Computed values

formula & symmetry & case & theory & remark & 50% accumulation frequency of the lattice thermal conductivity [THz] & mean free path below which phonons carry 50% of the heat [nm] \\
\hline
cubic carbon (C) & Fd-3m & Re_C center, RTA at 300 K, q = +1, S = 2/2, n_def = 1×10²⁰ cm⁻³, without phonon–carrier scattering & r²SCAN + T-matrix and Boltzmann transport & this method missed its lab check on dopants that give free carriers; leaves out scattering by the defect's spin or reorientation & 13 & 120 \\